Calculated properties

* a-InGaZnO4 (cooling rate 270 K/ps), Ga atom (neighbours O at 1.85, 1.87 and 1.92 Å; H at 1.57 Å; nearest metal Zn at 3.04 Å; 1.57 Å from the defect) at an O vacancy holding two H (charge +2; as one H on metal and a hydroxyl; the missing O was bonded to 2 In and 1 Ga; nearest metals Ga at 1.8 Å, In at 2.4 Å, Zn at 2.9 Å, In at 3.0 Å and In at 3.7 Å): r²SCAN (remark: such values missed their lab check; a learned potential made the glass) quadrupole coupling C_Q of ⁷¹Ga -27.9 MHz, field-gradient asymmetry η 0.55
* amorphous Ga2O3 (a-Ga2O3), Ga atom (bonded to 5 O at 1.85 to 2.13 Å), defect-free, quenched sample 2: LAK on r2SCAN geometries (remark: such values missed their lab check; a learned potential made the glass) quadrupole coupling C_Q of ⁷¹Ga -17.7 MHz